{"formula": "YScInN3", "sg": "P3m1, trigonal", "xc": "SevenNet-l3i5 (machine-learned potential)", "second-order elastic constant C44 [GPa]": 78.31, "Hill-averaged Poisson ratio": 0.289, "polycrystalline longitudinal sound velocity [km/s]": 6.978, "transverse acoustic velocity vT in polycrystalline form [km/s]": 3.804, "Debye temperature (elastic) [K]": 535.2}